Computed values

We ran r2SCAN on a neutral La vacancy in LaZrGe (space group P4/nmm) (24-atom cell) and found that its largest shift of a host atom is 0.185 Å.
When a neutral Ga vacancy (site 3 of 4) in InGa2P2As (space group P3m1) (36-atom cell, from the pure elements) is calculated with LDA (remark: doubtful: it includes the strain energy of another functional's geometry), the formation energy is 3.53 eV.